{"formula": "initially adsorbate-free monoclinic HfO2(001) (restructured, HBr uptake of 0.9 molecules nm⁻²)", "case": "1.05 nm² surface cell", "xc": "r2SCAN+rVV10", "remark": "from a provisional projection", "mean ICOHP of the intact back bonds to Hf before the modification (surface O bonded to 1 H of the added atoms) [eV]": -6.89, "mean ICOHP of the intact back bonds to Hf after the modification (surface O bonded to 1 H of the added atoms) [eV]": -4.33}